Calculated properties

optB88-vdW predicts that GeSSe (#156) has a lowest optical phonon at the zone centre (negative if imaginary) of 124.8 cm⁻¹.
DFT-PBE predicts that a nanosheet of ScSbSeTe₂ has a lowest optical phonon at the zone centre (negative if imaginary) of 43.87 cm⁻¹.
DFT (LDA) predicts that ScGa₂AlSe₆ (#146) has a lowest optical phonon at the zone centre (negative if imaginary) of 72.50 cm⁻¹.
revPBE+D3(BJ) gives In2Al3P2As3 (Imm2) a lowest optical phonon at the zone centre (negative if imaginary) of 47.35 cm⁻¹.
MACE-MPA-0 (machine-learned potential) gives Hf5NbN6 (C2/m) a lowest optical phonon at the zone centre (negative if imaginary) of 75.09 cm⁻¹.
DFT-PBEsol predicts that MgInAlO4 (R3m) has a lowest optical phonon at the zone centre (negative if imaginary) of 118.1 cm⁻¹.
DFT (LDA) predicts that a nanosheet of niobium ditelluride has a lowest optical phonon at the zone centre (negative if imaginary) of 107.1 cm⁻¹.
PET-OMat-S (machine-learned potential) gives BeCdSi2P4 (I-4) a lowest optical phonon at the zone centre (negative if imaginary) of 103.0 cm⁻¹.